{"compound": "amorphous In-Ga-Zn oxide (In:Ga:Zn = 1:2:1)", "system": "In atom (with a share of the trapped electrons; neighbours O at 2.09, 2.18, 2.24, 2.33 and 2.39 Å; nearest metal Ga at 2.59 Å; 1.96 Å from the defect) at an O vacancy (charge 0; the missing O was bonded to 1 In, 1 Ga and 1 Zn; nearest metals Ga at 1.6 Å, Zn at 1.8 Å, In at 2.0 Å, Zn at 3.4 Å and Ga at 3.5 Å)", "method": "LAK ΔSCF on r²SCAN geometries", "remark": "not checked against measurements; a learned potential made the glass", "core-level In 3d binding-energy shift (relative to its element's mean in the defect-free film) [eV]": -0.09}
{"compound": "amorphous 4:2:3 indium-gallium-zinc oxide", "system": "In atom (with a share of the trapped electrons; neighbours O at 2.10, 2.16, 2.20 and 2.56 Å; nearest metal In at 2.83 Å; 5.02 Å from the defect) at interstitial H (charge -1; as a hydroxyl; nearest metals Ga at 2.4 Å, Zn at 2.6 Å, Zn at 2.8 Å, In at 2.9 Å and Ga at 3.0 Å)", "method": "r²SCAN ΔSCF", "remark": "not checked against measurements; a learned potential made the glass; metals trap two of the electrons, and in HSE06 such forms are almost never as stable as charge +1; without the cell's charged background, about 0.2 eV higher per unit of positive charge", "core-level In 3d binding-energy shift (relative to its element's mean in the defect-free film) [eV]": -0.23}
{"compound": "amorphous InGaZnO4 quenched at 270 K/ps", "system": "In atom (neighbours O at 2.09, 2.12, 2.13, 2.22, 2.41 and 2.56 Å; nearest metal Zn at 3.19 Å; 3.37 Å from the defect) at an O vacancy (charge +2; the missing O was bonded to 1 In, 1 Ga and 2 Zn; nearest metals Zn at 1.6 Å, In at 2.3 Å, Zn at 2.3 Å, Ga at 2.7 Å and In at 3.4 Å)", "method": "HSE06 ΔSCF on r²SCAN geometries", "remark": "not checked against measurements; a learned potential made the glass; without the cell's charged background, about 0.2 eV higher per unit of positive charge", "core-level In 3d binding-energy shift (relative to its element's mean in the defect-free film) [eV]": 0.56}
{"compound": "In2O3 (amorphous)", "system": "metal atom (of those within 4 Å) whose 1s level changes most at interstitial H (charge +1)", "method": "HSE06 ΔSCF on r²SCAN geometries", "remark": "not checked against measurements; a learned potential made the glass; without the cell's charged background, about 0.2 eV higher per unit of positive charge; some sites aren't minima in HSE06; some sites include a lasting rearrangement of the glass", "core-level In 3d binding-energy shift (relative to its element's mean in the defect-free film, mean over 16 sites where that is In) [eV]": 0.28, "core-level In 3d binding-energy shift (relative to its element's mean in the defect-free film, lowest of 16 sites where that is In) [eV]": -0.14, "core-level In 3d binding-energy shift (relative to its element's mean in the defect-free film, highest of 16 sites where that is In) [eV]": 0.93, "core-level In 3d binding-energy shift (relative to its element's mean in the defect-free film, mean over the 8 sites where it's bonded to 5 O) [eV]": 0.33, "core-level In 3d binding-energy shift (relative to its element's mean in the defect-free film, mean over the 7 sites where it's bonded to 6 O) [eV]": 0.14}
{"compound": "amorphous 5:1:6 indium-gallium-zinc oxide", "system": "In atom (neighbours O at 2.03, 2.13, 2.22 and 2.24 Å; H at 1.85 Å; nearest metal Ga at 2.85 Å; 1.85 Å from the defect) at an O vacancy holding one H (charge -1; as H on metal; the missing O was bonded to 1 In, 1 Ga and 2 Zn; nearest metals Zn at 2.0 Å, In at 2.1 Å, Zn at 2.3 Å, Ga at 2.4 Å and Zn at 2.9 Å)", "method": "HSE06 ΔSCF on r²SCAN geometries", "remark": "not checked against measurements; a learned potential made the glass; it may ionize in a larger cell; metals trap two of the electrons, and in HSE06 such forms are almost never as stable as charge +1; without the cell's charged background, about 0.2 eV higher per unit of positive charge", "core-level In 3d binding-energy shift (relative to its element's mean in the defect-free film) [eV]": -0.18}
{"compound": "amorphous 1:1:4 indium-gallium-zinc oxide", "system": "In atom (neighbours O at 2.08, 2.10, 2.14, 2.18 and 2.41 Å; nearest metal Zn at 3.23 Å; 2.12 Å from the defect) at an O vacancy (charge +2; the missing O was bonded to 1 In, 1 Ga and 1 Zn; nearest metals Ga at 1.9 Å, In at 2.1 Å, Zn at 2.3 Å, Zn at 3.2 Å and Zn at 3.3 Å)", "method": "HSE06 ΔSCF on r²SCAN geometries", "remark": "not checked against measurements; a learned potential made the glass; includes a lasting rearrangement of the glass; without the cell's charged background, about 0.2 eV higher per unit of positive charge", "core-level In 3d binding-energy shift (relative to its element's mean in the defect-free film) [eV]": 0.55}
{"compound": "amorphous 10:1:1 indium-gallium-zinc oxide", "system": "In atom (with a share of the trapped electrons; neighbours O at 2.09, 2.10 and 2.17 Å; nearest metal In at 3.01 Å; 1.44 Å from the defect) at an O vacancy (charge 0; the missing O was bonded to 3 In; nearest metals In at 1.4 Å, In at 2.1 Å, In at 2.2 Å, In at 3.2 Å and In at 3.6 Å)", "method": "r²SCAN ΔSCF", "remark": "not checked against measurements; a learned potential made the glass", "core-level In 3d binding-energy shift (relative to its element's mean in the defect-free film) [eV]": -0.25}
{"compound": "amorphous In-Ga-Zn oxide (In:Ga:Zn = 3:1:2)", "system": "In atom (neighbours O at 2.11, 2.12, 2.12, 2.19, 2.30 and 2.33 Å; nearest metal Zn at 3.17 Å), defect-free, quenched sample 3", "method": "LAK ΔSCF on r²SCAN geometries", "remark": "not checked against measurements; a learned potential made the glass", "core-level In 3d binding-energy shift (relative to its element's mean in the defect-free film) [eV]": -0.32}
{"compound": "non-crystalline In-Zn oxide of metal composition In:Zn = 5:1", "system": "In atom (neighbours O at 2.06, 2.07, 2.13 and 2.16 Å; H at 1.83 Å; nearest metal Zn at 3.04 Å; 1.83 Å from the defect) at an O vacancy holding two H (charge 0; as two H on metals; the missing O was bonded to 3 In; nearest metals In at 2.0 Å, In at 2.1 Å, In at 2.3 Å, In at 2.8 Å and In at 3.3 Å)", "method": "HSE06 ΔSCF on r²SCAN geometries", "remark": "not checked against measurements; a learned potential made the glass", "core-level In 3d binding-energy shift (relative to its element's mean in the defect-free film) [eV]": 0.01}
{"compound": "amorphous 2:1:2 indium-gallium-zinc oxide", "system": "In atom (neighbours O at 2.11, 2.16, 2.16, 2.33 and 2.37 Å; H at 1.81 Å; nearest metal Zn at 3.00 Å; 1.81 Å from the defect) at interstitial H (charge -1; as H on metal; nearest metals In at 1.8 Å, In at 2.0 Å, In at 3.0 Å, Ga at 3.0 Å and Zn at 3.2 Å)", "method": "HSE06 ΔSCF on r²SCAN geometries", "remark": "not checked against measurements; a learned potential made the glass; usually not the lowest form at this charge; without the cell's charged background, about 0.2 eV higher per unit of positive charge", "core-level In 3d binding-energy shift (relative to its element's mean in the defect-free film) [eV]": -0.20}
{"compound": "non-crystalline In-Zn oxide of metal composition In:Zn = 2:1", "system": "In atom (with a share of the trapped electrons; neighbours O at 2.14, 2.14, 2.16 and 2.16 Å; nearest metal In at 2.80 Å; 3.5 Å from the defect) at interstitial H (charge -1; as a hydroxyl; nearest metals In at 2.5 Å, In at 2.8 Å, In at 2.8 Å, In at 3.1 Å and In at 3.4 Å)", "method": "r²SCAN ΔSCF", "remark": "not checked against measurements; a learned potential made the glass; metals trap two of the electrons, and in HSE06 such forms are almost never as stable as charge +1; includes a lasting rearrangement of the glass; without the cell's charged background, about 0.2 eV higher per unit of positive charge", "core-level In 3d binding-energy shift (relative to its element's mean in the defect-free film) [eV]": -0.48}
{"compound": "non-crystalline In-Ga oxide of metal composition In:Ga = 1:5", "system": "In atom (with a share of the trapped electrons; neighbours O at 2.18, 2.18, 2.45 and 2.53 Å; nearest metal Ga at 2.67 Å; 3.57 Å from the defect) at interstitial H (charge -1; as a hydroxyl; nearest metals Ga at 2.5 Å, Ga at 2.5 Å, Ga at 2.7 Å, Ga at 3.0 Å and Ga at 3.1 Å)", "method": "HSE06 ΔSCF on r²SCAN geometries", "remark": "not checked against measurements; a learned potential made the glass; metals trap two of the electrons, and in HSE06 such forms are almost never as stable as charge +1; includes a lasting rearrangement of the glass; without the cell's charged background, about 0.2 eV higher per unit of positive charge", "core-level In 3d binding-energy shift (relative to its element's mean in the defect-free film) [eV]": -0.62}